1. amorphous phase of InGaZnO<sub>4</sub> (3 K/ps quench), In atom (bonded to 6 O at 2.10 to 2.34 Å), sample 7, generated by quenching, no defect introduced: r2SCAN with semicore states (remark: such values missed their lab check, which had only other elements; a learned potential made the glass; the sign means little, as η is near 1) ¹¹⁵In C_Q 193 MHz
2. Si(100)-(2×1), with one Cl on each dimer atom, etch step (*Ge)(*Si)SiCl2 + Cl(g) → (*Si)SiCl3 + *Ge• (Cl• breaking the Si-Ge back bond, from the Si side; once the site has reacted with 1 Cl2; Ge in place of one of the site's Si neighbours), 1.18 nm² cell: rev-vdW-DF2//r2SCAN+rVV10 (remark: r2SCAN+rVV10 missed its lab check on barriers; includes the strain of a crowded layer; semilocal DFT tends to lower or remove radicals' barriers; without the halogen atom's spin-orbit coupling) saddle-point energy relative to the separated reactants -0.52 eV
3. non-crystalline HfO<sub>2</sub> carrying 6.7 OH per nm² of surface, surface Hf atom (bonded to 6 O, and to O of the adsorbate; 3.3 Å below the adsorbate-free surface's top heavy atom; one of 2 alike) beside intact adsorbed hexafluoroacetylacetone (enol), coverage = 0.84/nm2: PBEsol ΔSCF on r2SCAN+rVV10 geometries (remark: its lab check passed, but had no case like this; one small patch, and a learned potential made the glass; at best metastable, as a reacted form is lower; a bond of the surface opens; less sure for a transition metal in a compound) ΔE<sub>B</sub>(Hf 4f7/2) relative to the substrate line 0.44 eV
4. non-crystalline SiO<sub>2</sub> with 4.1 surface OH groups per square nanometer, reaction O-H* + AlMe2(OiPr) → O-AlMe(OiPr)* + CH4 (AlMe2(OiPr) = isopropoxodimethylaluminium) at a full inhibitor layer of bis(dimethylamino)dimethylsilane (bound by SiMe2(NMe2)2 + H* → SiC4H12N* + C2H7N; 2.1 per nm²), less one molecule per cell,, 1.45 nm² surface unit cell, gas-phase pressure of 10 Pa: transition-state theory on r2SCAN+rVV10 (remark: not checked against measurements; one patch of a glass that a learned potential made; the reference layer relaxed to a lower form; the slab has a lower form; with estimated vibrations) log10 of the net turnover frequency in s⁻¹ at 150 °C, neglecting competing reactions -1.7, log10 of the net turnover frequency in s⁻¹ at 250 °C, neglecting competing reactions 0.5, log10 of the net turnover frequency in s⁻¹ at 350 °C, neglecting competing reactions 0.0
5. RuH2(PF3)4 adsorbed on Ru(0001) precovered with 5.7 CO per nm², 1.59 nm² cell: rev-vdW-DF2 (remark: this method missed its lab check on clean surfaces; it may split as it lands) chemisorption or physisorption energy (negative if bound) -1.80 eV
6. Na<sub>3</sub>Hg<sub>2</sub> (space group P4<sub>2</sub>/mnm), DFT-r2SCAN optimised crystal structure: r2SCAN+SOC mean Fermi velocity v<sub>F</sub> 5.25 ×10⁵ m/s
7. surface reaction MoO(OH)_ads → MoO<sub>2</sub>_ads + H_ads on single-crystal Mo(110): optB88-vdW//rev-vdW-DF2 (remark: this method puts whole depositions too far uphill) Δ<sub>r</sub>E for separately adsorbed species -0.94 eV